Calculated properties

| Formula | Symmetry | Case | experiment | Method | Remark | Calculated band gap [eV] |
|---|---|---|---|---|---|---|
| Mo2 Nb1 Ta1 W8 | Cm | - | - | GGA-PBEsol | doubtful: it relaxed to a cell whose proportions differ from the given one's by over 8% | 0.00 |
| Ca2 Hf1 S4 | I4/mmm | - | - | HSE | - | 1.02 |
| C2 In1 K1 O6 | R-3 | +1.6% biaxial strain in the (0001) plane | - | r2SCAN+D3(BJ)-ATM | - | 4.15 |
| Cd3Hg2Zn2Te7 | R3m | - | - | vdW-DF2 | - | 0.00 |
| Ga1 Mg2 | P4/nmm | - | - | WC | - | 0.00 |
| Ti6Al2C | Fm-3m | - | - | LDA | - | 0.00 |
| As1 Ga2 In2 N1 P2 | Pmm2 | - | - | rSCAN | - | 0.00 |
| Ga3 S3 Se1 Te2 Tl3 | P31m | - | - | Hartree-Fock | - | 5.18 |
| K2LiIrBr6 | P-3m1 | - | - | DD-PBE0 | - | 4.34 |
| S1 Te3 Zn4 | R3m | - | - | HSE | - | 1.43 |
| C3 Y4 | I-43d | - | - | HISS | - | 1.46 |
| Cd1 In1 Sc1 Se3 | Cmcm | - | - | HSE | doubtful: this method may have relaxed the cell to another structure than the given one | 1.88 |
| Li1 Na1 O1 | Cmmm | - | - | r²SCAN | - | 2.05 |
| 3C-SiC | - | +1.5% biaxial strain in the (111) plane | unstrained SiC (3C, F-43m): band gap 2.2 eV (298 K) | HSE | - | 2.14 |
| Al1 As1 Ga1 In2 Sb3 | P1 | +1% biaxial strain in the (001) plane | - | PBEsol0 | - | 1.45 |
| Pb3 S1 Te3 Zn1 | R3m | - | - | evGW0@r2SCAN | - | 1.35 |
| Hf1 Hg1 I6 | R-3 | - | - | HSE | - | 1.46 |
| Au1 Cs1 F6 Rb1 | Cm | +3% biaxial strain in the (010) plane, other dimensions held | - | HSE | - | 0.00 |
| Br1 Cl5 Sc2 | P1 | - | - | evGW@r2SCAN | - | 7.67 |
| Al1 C1 Nb1 Ti1 | P6<sub>3</sub>mc | - | - | GGA-PBEsol | - | 0.00 |
| YRhH6 | R-3m | - | - | HSE12s | - | 1.96 |
| rock-salt GaN | Fm-3m | -1% uniaxial strain along [001] | unstrained GaN (hexagonal (C6v)): band gap 3.5 eV (single crystal, direct) | GGA-PBEsol | - | 0.44 |
| C1 N1 Ta2 | P3m1 | -3% biaxial strain in the (0001) plane | - | LDA | - | 0.00 |
| Rb2ZnF4 | I4/mmm | on the lattice of Rb2CdF4 | - | HSE | - | 6.30 |